* In2BiSbO4 in P2/m: HSE06 hybrid DFT (remark: doubtful: it includes the strain energy of another functional's geometry) ΔH_mix relative to InBiO2 (R-3m) and InSbO2 (R-3m) -4.429 meV atom⁻¹